First-principles data

ZnEt2 adsorbed on chlorinated rutile TiO2(110), with 2.6 terminal Cl and 2.6 bridging Cl per nm², associative (non-dissociative) adsorption at 0.87 nm⁻² by RPBE-D3//r2SCAN+rVV10 (remark: not checked against measurements; depends on the slab's thickness; at best metastable, as a reacted form is lower in r2SCAN+rVV10) => E_ads (negative for stable adsorption) -0.86 eV